compound; symmetry; case; theory; remark; result
GaN; P63mc; Mg on Ga's site at the perfect basal screw dislocation, Burgers vector 1/3⟨11-20⟩, line along ⟨11-20⟩, core structure: shuffle set, in the middle of a six-membered ring, one defect per 12.7 Å of line; HSE06 on r²SCAN geometries; not checked against measurements; "most stable charge state at the dislocation core with the Fermi level at mid-gap -1 e; stable q (bulk site, EF − EV = Eg/2) -1 e; Fermi level above the bulk VBM at which the defect at the core changes between charge states 0 and -1 0.42 eV"
a-GaZnO (Ga:Zn = 5:1); -; "O atom (bonded to 3 Ga; 3.38 Å from the defect) at an O vacancy holding one H (charge -1; as H on metal; the missing O was bonded to 3 Ga; nearest metals Ga at 1.6 Å, Ga at 1.8 Å, Ga at 2.1 Å, Ga at 3.4 Å and Ga at 3.4 Å)"; r²SCAN; "such values missed their lab check; a learned potential made the glass; metals trap two of the electrons, and in HSE06 such forms are almost never as stable as charge +1"; "electric quadrupole coupling constant C_Q of the O-17 nucleus 5.76 MHz; electric-field-gradient (EFG) asymmetry η 0.41"
bare W(110); -; C atom (bonded to H and 2 N, and to 2 W of the surface) of intact adsorbed 1,2,4-triazole, coverage 0.88 per nm²; PBEsol ΔSCF on r²SCAN+rVV10 geometries; its lab check passed, but had no case like this; Fermi-referenced C 1s XPS binding energy calibrated to a single measured peak 286.10 eV
threefold-coordinated Si atom bonded to two Si and one O, close to the HfO2/Si(001) interface; -; 0.6 Å into the Si from interface 2, the lower (001) face of Si against HfO2, total charge +1, reaction: Si-H + H in a bond of the channel → bare Si + H2; r²SCAN + harmonic transition-state theory; "one path at one site in one model; only H's modes are counted; no tunnelling; the same calculation in HSE06 missed its lab check"; "kf,H/kf,D at 125 °C 2.3; kf,H/kf,D at 400 °C 1.8; ratio of reverse rate constants for H and D, kr(H)/kr(D), at 125 °C 2.3; ratio of reverse rate constants for H and D, kr(H)/kr(D), at 400 °C 2.0"
amorphous WO3 slab with a surface OH density of 4.1 per nm², modeling the native oxide on tungsten; -; "MoCl5 adsorbed on a full inhibitor layer of (dimethylamino)trimethylsilane (bound by SiMe3(NMe2) + H* → SiC3H9* + C2H7N; 2.7 per nm²), lateral cell area: 1.46 nm²"; rev-vdW-DF2//r²SCAN+rVV10; "not checked against measurements; one patch of a glass that a learned potential made"; energy of molecular adsorption, with negative values meaning bound -0.44 eV
gas-phase dissociation TaMeCl3 → TaCl3 + CH3; -; -; PBE0-D3(BJ)//ωB97X-D3(BJ); "not checked against measurements; a ground state's spin is unsure"; bond dissociation energy (BDE) at 0 K 2.87 eV
amorphous phase of In-Ga-Zn-O with 1:3:2 cation stoichiometry; -; "Ga atom (with a share of the trapped electrons; neighbours O at 1.89, 1.90 and 1.96 Å; nearest metal Ga at 2.49 Å; 2.37 Å from the defect) at interstitial H (charge -1; as a hydroxyl; nearest metals Zn at 2.3 Å, Ga at 2.4 Å, Ga at 2.4 Å, In at 2.8 Å and In at 3.2 Å)"; r²SCAN ΔSCF; "not checked against measurements; a learned potential made the glass; metals trap two of the electrons, and in HSE06 such forms are almost never as stable as charge +1; includes a lasting rearrangement of the glass; without the cell's charged background, about 0.2 eV higher per unit of positive charge"; EB(Ga 2p) − ⟨EB(Ga 2p, defect-free film)⟩ 0.05 eV
substitutional N at the O site in a-InGaZnO with In:Ga:Zn = 2:1:3; -; site: O, original coordination: 2 Zn (1.98, 2.08 Å) + 2 In (2.17, 2.22 Å), Fermi level: CBM, reference states: ½N2 and ½O2; r²SCAN; "a learned potential made the glass; not checked against measurements, and a related check on crystals missed; a single hole may be bound too weakly; one site in one model"; E_f (q = 0) 4.77 eV